r²SCAN gives monoclinic YMnNbO6 (Cm) a net magnetic moment of 0.00 μB/atom.
r²SCAN predicts that LaMnO3 (Pnma) has a net magnetic moment of 0.80 μB/atom.
r²SCAN gives trigonal Ba3Ga2Ge4 (P31m) a net magnetic moment of 0.00 μB/atom.
r²SCAN predicts that monoclinic LiCu3Ge2O6 (C2/m) has a net magnetic moment of 0.00 μB/atom.
r2SCAN+U gives SrPb3Cu8O8 (P-1) a net magnetic moment of 0.00 μB/atom.
r2SCAN+U gives orthorhombic Ca2WO5 (Pna2_1) a net magnetic moment of 0.00 μB/atom.
r²SCAN gives cubic Co3RhSi8 (Pm-3m) a net magnetic moment of 0.00 μB/atom.
r²SCAN predicts that rhombohedral Cr3MoO6 (R3) has a net magnetic moment of 0.00 μB/atom.
r²SCAN gives Ti3TaFe8AlSi3 (Pm-3m) a net magnetic moment of 0.00 μB/atom.
r²SCAN predicts that NaCa2Ga2N2F (Cmcm) has a net magnetic moment of 0.00 μB/atom.
PBEsol gives Mo2C8O2NCl4 (Amm2) a net magnetic moment of 0.00 μB/atom.
r²SCAN gives hexagonal PbWSiN4 (P6_3) a net magnetic moment of 0.00 μB/atom.